DFT results

Within r2SCAN, AgScSe2 (P212121) is found to have a centroid of the Ag-projected phonon DOS of 67 cm^-1, a centroid of the Sc-projected phonon DOS of 178 cm^-1 and a centroid of the Se-projected phonon DOS of 139 cm^-1. SrAu₂S₂ (I4₁/amd) was studied in r²SCAN+rVV10, where its centroid of the Sr-projected phonon DOS equals 101 cm^-1, its centroid of the Au-projected phonon DOS equals 71 cm^-1 and its centroid of the S-projected phonon DOS equals 261 cm^-1. Within r2SCAN, AsPO₅ (P2₁2₁2₁) is found to have a centroid of the As-projected phonon DOS of 321 cm^-1, a centroid of the P-projected phonon DOS of 645 cm^-1 and a centroid of the O-projected phonon DOS of 547 cm^-1. Within r2SCAN, DyPS₄ (I4₁/acd) is found to have a centroid of the Dy-projected phonon DOS of 92 cm^-1, a centroid of the P-projected phonon DOS of 421 cm^-1 and a centroid of the S-projected phonon DOS of 248 cm^-1. Na₄Ga₃Ge₃O₁₂(BH₄) sodalite was studied in r2SCAN, where its centroid of the Na-projected phonon DOS equals 188 cm^-1, its centroid of the Ga-projected phonon DOS equals 254 cm^-1, its centroid of the Ge-projected phonon DOS equals 303 cm^-1, its centroid of the H-projected phonon DOS equals 1274 cm^-1, its centroid of the B-projected phonon DOS equals 565 cm^-1 and its centroid of the O-projected phonon DOS equals 473 cm^-1. Ba2SrBi2 (Cmc21) was studied in r²SCAN+rVV10, where its centroid of the Ba-projected phonon DOS equals 68 cm^-1, its centroid of the Sr-projected phonon DOS equals 111 cm^-1 and its centroid of the Bi-projected phonon DOS equals 62 cm^-1. Within r2SCAN, Zr2TiNi4Sb4 (I-42m) is found to have a centroid of the Zr-projected phonon DOS of 189 cm^-1, a centroid of the Ti-projected phonon DOS of 221 cm^-1, a centroid of the Ni-projected phonon DOS of 198 cm^-1 and a centroid of the Sb-projected phonon DOS of 145 cm^-1. PbNi(SeO₃)₂ (Cmc2₁) was studied in r²SCAN+U, where its centroid of the Pb-projected phonon DOS equals 67 cm^-1, its centroid of the Ni-projected phonon DOS equals 207 cm^-1, its centroid of the Se-projected phonon DOS equals 256 cm^-1 and its centroid of the O-projected phonon DOS equals 415 cm^-1. 1T-VCl₂ was studied in r²SCAN+U+rVV10, where its centroid of the V-projected phonon DOS equals 206 cm^-1 and its centroid of the Cl-projected phonon DOS equals 204 cm^-1. Within r2SCAN, MoO3 (Pc) is found to have a centroid of the Mo-projected phonon DOS of 281 cm^-1 and a centroid of the O-projected phonon DOS of 452 cm^-1. Within r²SCAN+U, CdCo2F6 (P-31m) is found to have a centroid of the Cd-projected phonon DOS of 134 cm^-1, a centroid of the Co-projected phonon DOS of 220 cm^-1 and a centroid of the F-projected phonon DOS of 285 cm^-1. AuInS₂ (P6₃/mmc) was studied in r2SCAN, where its centroid of the Au-projected phonon DOS equals 72 cm^-1, its centroid of the In-projected phonon DOS equals 118 cm^-1 and its centroid of the S-projected phonon DOS equals 276 cm^-1.